formula; symmetry; case; method; remark; result; observed
Ni6Zn2C; Fm-3m; Al substituting for Zn, 1 in 8; r2SCAN; -; "cell length a 7.226 Å; mean distance between the dopant and its 12 nearest neighbours 2.541 Å; relative change in volume per atom 0.030 %"; -
CuAl2-type FeGe₂; -; Al on the Fe site, 1-in-8 replacement; r2SCAN; -; "cell length a 5.971 Å; length of lattice vector c 4.945 Å; mean distance between the dopant and its 10 nearest neighbours 2.637 Å; relative change in volume per atom 2.376 %"; -
Sc₂GaAl₃N₆; #99; Co on the Al site (site 3 of 3), 1-in-12 replacement; r2SCAN; -; "cell length a 3.017 Å; length of lattice vector c 12.65 Å; mean distance between the dopant and its 6 nearest neighbours 2.112 Å; relative change in volume per atom -0.310 %"; -
CuCNS; #186; Zn on the C site, 1-in-8 replacement; HSE06; -; "cell length a 3.905 Å; length of lattice vector c 11.13 Å; mean shortest interatomic distance from the doping site 1.818 Å; relative change in volume per atom 2.391 %"; -
Sc₅In₂Al; #69; Zn on the Al site, 1-in-4 replacement; r2SCAN; -; "cell length a 6.252 Å; b 6.252 Å; length of lattice vector c 18.08 Å; mean distance between the dopant and its 12 nearest neighbours 3.159 Å; relative change in volume per atom -0.309 %"; -
AlVO4; F-43m; Se substituting for O, 1 in 16; PBEsol; -; "cell length a 7.796 Å; mean distance between the dopant and its 2 nearest neighbours 2.339 Å; relative change in volume per atom -6.243 %"; -
Zr₂PtPdGa₂; #38; -; r2SCAN; -; "cell length a 5.906 Å; b 4.476 Å; length of lattice vector c 7.758 Å; crystallographic density Dx 10.10 g cm⁻³; mean nearest-neighbor separation 2.704 Å; mean Ga–neighbor distance (11 nearest neighbors) 2.866 Å"; -
SrSc2TiO6; Pmn21; Y substituting for Sr, 1 in 4; HSE06; -; "cell length a 7.890 Å; b 5.616 Å; length of lattice vector c 5.342 Å; mean distance between the dopant and its 8 nearest neighbours 2.466 Å; relative change in volume per atom -0.256 %"; -
InGa₆As₆Sb; #8; Cd on the Ga site (site 5 of 6), 1-in-18 replacement; r2SCAN; -; "cell length a 7.111 Å; b 4.107 Å; length of lattice vector c 23.72 Å; mean distance between the dopant and its 4 nearest neighbours 2.607 Å; relative change in volume per atom 0.753 %"; -
LaTa₄O₁₂; #229; Sb on the Ta site, 1-in-8 replacement; r2SCAN; -; "cell length a 7.871 Å; mean distance between the dopant and its 6 nearest neighbours 1.969 Å; relative change in volume per atom -0.345 %"; -
Fe₆B₂Si; #71; Os on the Fe site (10-fold site), 1-in-24 replacement; r2SCAN; -; "cell length a 6.723 Å; b 6.892 Å; length of lattice vector c 7.839 Å; mean distance between the dopant and its 10 nearest neighbours 2.488 Å; relative change in volume per atom 1.066 %"; -
stannite-type Cu₂ZnGeS₄; -; As on the Ge site, 1-in-5 replacement; HSE06; -; "cell length a 5.322 Å; length of lattice vector c 10.76 Å; mean distance between the dopant and its 4 nearest neighbours 2.353 Å; relative change in volume per atom 0.775 %"; -
BaSbAs; #156; Ni on the As site, 1-in-9 replacement; r2SCAN; -; "cell length a 4.800 Å; length of lattice vector c 4.861 Å; mean distance between the dopant and its 3 nearest neighbours 2.446 Å; relative change in volume per atom -1.503 %"; -
W; Pm-3n; Ni substituting for W (12-fold site), 1 in 32; r2SCAN; -; "cell length a 5.034 Å; mean distance between the dopant and its 12 nearest neighbours 2.784 Å; relative change in volume per atom -1.116 %"; -
YAlN₂; #33; Pb on the Y site, 1-in-8 replacement; HSE06; -; "cell length a 5.926 Å; b 6.989 Å; length of lattice vector c 5.300 Å; mean distance between the dopant and its 4 nearest neighbours 2.362 Å; relative change in volume per atom 0.585 %"; -
Ta₂Nb₄Si₅; #15; -; r2SCAN; -; "cell length a 9.463 Å; b 16.76 Å; length of lattice vector c 5.207 Å"; -
Pd₄CuAl₃; #123; -; r2SCAN; -; "cell length a 3.025 Å; length of lattice vector c 12.16 Å"; -
Ag₃Al₅; #99; Pb on the Al site (site 5 of 5), 1-in-20 replacement; r2SCAN; -; "cell length a 2.891 Å; length of lattice vector c 16.08 Å; mean distance between the dopant and its 12 nearest neighbours 2.976 Å; relative change in volume per atom 3.124 %"; -
TiBr₂; #12; -; r2SCAN+D3(BJ); -; "cell length a 13.63 Å; b 3.408 Å; length of lattice vector c 6.157 Å; crystallographic density Dx 4.916 g cm⁻³; mean nearest-neighbor separation 2.588 Å; angle between the a and c axes of the conventional cell 101.3 °"; TiBr2 (CdI2 type, P-3m1): density = 4.66 g/cm³ (X-ray diffraction)
MgPdCuO₄; #74; Au on the Cu site, 1-in-4 replacement; r2SCAN; -; "cell length a 5.842 Å; b 6.025 Å; length of lattice vector c 9.067 Å; mean distance between the dopant and its 4 nearest neighbours 2.019 Å; relative change in volume per atom 3.231 %"; -
YIr₃B₂; #191; C on the B site, 1-in-12 replacement; PBEsol; -; "cell length a 5.400 Å; length of lattice vector c 3.137 Å; mean distance between the dopant and its 6 nearest neighbours 2.156 Å; relative change in volume per atom -0.182 %"; -
Nb₂AlC MAX phase; #194; Ge on the C site, 1-in-8 replacement; r2SCAN; -; "cell length a 3.151 Å; length of lattice vector c 13.99 Å; mean distance between the dopant and its 6 nearest neighbours 2.386 Å; relative change in volume per atom 3.393 %"; -
YScO₃; #146; -; HSE06; -; "cell length a 5.647 Å; length of lattice vector c 14.73 Å"; -
ZrTiPt₂Si₂; #115; Ga on the Si site (site 2 of 2), 1-in-8 replacement; r2SCAN; -; "cell length a 4.245 Å; length of lattice vector c 6.003 Å; mean distance between the dopant and its 4 nearest neighbours 2.684 Å; relative change in volume per atom 0.638 %"; -
Mn2CoGa; F-43m; V substituting for Co, 1 in 8; r2SCAN; doubtful; "cell length a 5.916 Å; mean distance between the dopant and its 8 nearest neighbours 2.628 Å; relative change in volume per atom 1.219 %"; -
Cs2MoOCl5; I4mm; N substituting for O, 1 in 4; r2SCAN; -; "cell length a 7.187 Å; length of lattice vector c 10.54 Å; mean shortest interatomic distance from the doping site 1.645 Å; relative change in volume per atom -0.154 %"; -
PtCuAl6; P4/mmm; Ga substituting for Al (site 1 of 3), 1 in 24; r2SCAN; -; "cell length a 3.954 Å; length of lattice vector c 7.639 Å; mean distance between the dopant and its 12 nearest neighbours 2.852 Å; relative change in volume per atom 0.155 %"; -
Mg₂SnGeN₄; #7; Cu on the Mg site (site 1 of 2), doped with 12.5% copper; PBEsol; -; "cell length a 5.330 Å; b 5.669 Å; length of lattice vector c 8.591 Å; mean distance between the dopant and its 4 nearest neighbours 2.059 Å; relative change in volume per atom -0.665 %"; -
Bi6WO12; R-3; H substituting for O (next to 1 W), 1 in 24; r2SCAN; -; "cell length a 10.47 Å; length of lattice vector c 9.338 Å; relative change in volume per atom 1.037 %"; -
Zr₅CuSb₃; #193; Hf on the Zr site (8-fold site), 1-in-20 replacement; r2SCAN; -; "cell length a 8.610 Å; length of lattice vector c 5.814 Å; mean distance between the dopant and its 8 nearest neighbours 3.002 Å; relative change in volume per atom -0.166 %"; -
RuCo3Si8; Fmmm; -; r2SCAN; -; "cell length a 7.623 Å; b 7.623 Å; length of lattice vector c 10.83 Å"; -
LiBSe₂; #122; -; HSE06; -; "cell length a 5.653 Å; length of lattice vector c 8.812 Å; crystallographic density Dx 4.144 g cm⁻³; mean nearest-neighbor separation 2.185 Å; mean Se–neighbor distance (2 nearest neighbors) 2.069 Å"; -